[PBE+D3(BJ)] Ga4AlSbAs4 (space group I-4m2, #119): average electron effective mass = 0.03 m_0
[r2SCAN] rutile TiO2 (space group P42/mnm) (remark: doubtful): average electron effective mass = 0.93 m_0; vs measured: TiO2 (anatase, I41/amd): electron mass = 1 m_e (smallest effective mass, slightly oxygen-deficient)
[PBE] SnSb2Te4, 2D sheet, strained +0.75% along both in-plane axes: average electron effective mass = 0.10 m_0
[SCAN] NaBiTiSnO6 (space group R3, #146): average electron effective mass = 0.74 m_0
[r²SCAN+D3(BJ)] CuI (space group P3m1), -2% biaxial strain in the (0001) plane: average electron effective mass = 0.24 m_0; vs measured: unstrained CuI (F-43m): electron mass = 0.33 m_e (weighted average over directions)
[revPBE+D3(BJ)] SnGeSi2O8 (space group Pmmm): average electron effective mass = 0.28 m_0
[LAK] InAlN2 (space group Cm, #8), +2.4% uniaxial deformation along [010]: average electron effective mass = 0.22 m_0
[PBE+D3(BJ)] Zn2SO4 (space group P2/c, #13): average electron effective mass = 0.39 m_0
[r2SCAN] NaAuO2 (space group C2/m, #12): average electron effective mass = 0.70 m_0
[PBE] alpha-NaS: average electron effective mass = 0.38 m_0
[rVV10] CdI2-type MgCl2, +0.5% (0001) biaxial strain: average electron effective mass = 0.36 m_0
[TPSS] Li5PS4Cl2 (space group Amm2, #38), -0.75% uniaxial deformation along [010]: average electron effective mass = 1.22 m_0
[GLLB-SC] In8Te4Se3S, 2D sheet: average electron effective mass = 0.22 m_0
[PBE] Hf2ZrTiO8 (space group R3m, #160), at 8 gigapascals: average electron effective mass = 2.41 m_0
[r2SCAN] Zn2SSe (space group P3m1, #156), +1.6% (0001) biaxial strain: average electron effective mass = 0.16 m_0
[r2SCAN] Rb6ClBr5 (space group C2/m, #12), +0.5% (100) biaxial strain: average electron effective mass = 0.34 m_0
[rVV10] cubic perovskite KTaO3, -4.5% uniaxial deformation along [111] (remark: doubtful: the result may have an error that comes from the set-up or the analysis): average electron effective mass = 0.41 m_0; vs measured: unstrained KTaO3 (perovskite, Pm-3m): electron mass = 0.8 m_e (density-of-states, Seebeck coefficient)
[r2SCAN] BaSrTi2O6 (space group Fm-3m, #225): average electron effective mass = 0.62 m_0
[AM05] beta-quartz SiO2: average electron effective mass = 0.53 m_0; vs measured: SiO2 (amorphous): electron mass = 0.5 m_e (film, tunnelling effective mass, thermally grown thin oxide, Fowler-Nordheim tunnelling)
[LDA] GeSi2N4 (space group P21/m, #11): average electron effective mass = 0.50 m_0
[PBE] Na2ZnSe2 (space group Ibam): average electron effective mass = 0.18 m_0
[LDA] Ba2ZrTiO6 (space group P4/mmm, #123): average electron effective mass = 0.69 m_0
[PBE] AuGaO3 (space group C2/c, #15): average electron effective mass = 0.98 m_0
[PBEsol] AlGa2Sb3 (space group I-4m2, #119): average electron effective mass = 0.03 m_0
[PBE+D3(BJ)] SnGeS4 (space group P2/m, #10) (remark: doubtful): average electron effective mass = 0.50 m_0
[LDA] ZrSiC2 (space group R3m): average electron effective mass = 0.48 m_0
[r²SCAN+D3(BJ)] CsAgF2 (space group P4/mmm): average electron effective mass = 0.46 m_0
[PBE] Hf3SnO8 (space group Amm2, #38): average electron effective mass = 0.54 m_0
[vdW-DF] YPb2NbO6 (space group Amm2, #38): average electron effective mass = 0.46 m_0
[rSCAN] Li3PS2Se2 (space group Fmm2, #42), -1.5% uniaxial deformation along [001]: average electron effective mass = 0.62 m_0
[PBE] BaPtF6 (space group R-3, #148) (remark: doubtful): average electron effective mass = 2.51 m_0
[AM05] alpha-Li3AlH6, +3% uniaxial deformation along [0001]: average electron effective mass = 0.61 m_0